According to PBE, ordered Al0.5In0.5N (space group Cm, No. 8) has a formation energy of -0.57 eV atom⁻¹.

At the PET-MAD-S 1.6 (machine-learned potential) level, Cs2S3 (space group Cmc21, No. 36) shows a formation energy of -1.03 eV atom⁻¹.